{"formula": "alpha-BeO", "case": "-1% biaxial strain parallel to (10-10)", "xc": "HSE06", "calculated energy band gap [eV]": 9.74, "experimental value": "unstrained BeO (P63mc): band gap = 10.6 eV"}
{"formula": "Ag6Mg4SrBa", "sg": "P6/mmm", "case": "+4.5% biaxial strain parallel to (10-10)", "xc": "HISS", "calculated energy band gap [eV]": 0.00}
{"formula": "WGeSi", "sg": "P-62m", "xc": "HSE06", "calculated energy band gap [eV]": 0.00}
{"formula": "ZnCdSi2SbP3", "sg": "P1", "case": "under an applied pressure of 8 GPa", "xc": "PBEsol", "calculated energy band gap [eV]": 0.75}
{"formula": "TiHfGe", "sg": "Ima2", "xc": "TM", "calculated energy band gap [eV]": 0.00}
{"formula": "LiNaRbAs", "sg": "R3m", "xc": "HSE06", "calculated energy band gap [eV]": 0.45}
{"formula": "ThCaCs2Se4", "sg": "P2/m", "xc": "HSE06", "calculated energy band gap [eV]": 2.64}
{"formula": "WNb", "sg": "Fd-3m", "case": "uniaxial [001] strain of -3%, laterally clamped", "xc": "PBEsol", "calculated energy band gap [eV]": 0.00}
{"formula": "AgCuAl", "sg": "Fmmm", "xc": "HSEsol", "calculated energy band gap [eV]": 0.00}
{"formula": "CuMo", "sg": "P6_3/mmc", "xc": "HSE06", "calculated energy band gap [eV]": 0.00}
{"formula": "Mo4TiNb3", "sg": "P4/mmm", "xc": "HSEsol", "calculated energy band gap [eV]": 0.00}
{"formula": "Cu2AuPS4", "sg": "I-42m", "xc": "HSE06", "calculated energy band gap [eV]": 1.87}
{"formula": "NaK2RbBr4", "sg": "P2/m", "case": "+1.5% biaxial strain parallel to (001)", "xc": "HSE03", "calculated energy band gap [eV]": 5.02}
{"formula": "BaSeBr", "sg": "Immm", "case": "uniaxial strain ε = -3% along [010]", "xc": "GLLB-SC", "calculated energy band gap [eV]": 2.80}
{"formula": "In2OTe2", "sg": "I4_1md", "xc": "HISS", "calculated energy band gap [eV]": 1.48}
{"formula": "K2I3Cl", "sg": "P-1", "xc": "HSE06", "calculated energy band gap [eV]": 2.51}
{"formula": "Ag2BaSiSe4", "sg": "I222", "xc": "PBE0", "calculated energy band gap [eV]": 1.99, "experimental value": "Ag2BaSiSe4 (tetragonal, I-42m): band gap = 1.83 eV"}
{"formula": "ScTiPt2", "sg": "P4/mmm", "case": "on the lattice of ScTiNi2", "xc": "rev-vdW-DF2+SOC", "calculated energy band gap [eV]": 0.00}
{"formula": "Sc2CsRbSe4", "sg": "P-6m2", "xc": "DD-PBE0", "calculated energy band gap [eV]": 2.47}
{"formula": "MgCN2", "sg": "R-3m", "xc": "sX-LDA", "calculated energy band gap [eV]": 4.68}
{"formula": "Mg2Cd3S4Te", "sg": "R3m", "xc": "HSE06", "calculated energy band gap [eV]": 1.44}
{"formula": "Bi3AsSe6", "sg": "R3m", "xc": "HISS", "calculated energy band gap [eV]": 0.68}
{"formula": "SnZnLi2Se2Te2", "sg": "C2", "case": "lattice parameters set to Li2CdSnSe2Te2 values", "xc": "r²SCAN+rVV10", "calculated energy band gap [eV]": 1.07}
{"formula": "NiGaSn", "sg": "F-43m", "xc": "HSE06", "calculated energy band gap [eV]": 0.00}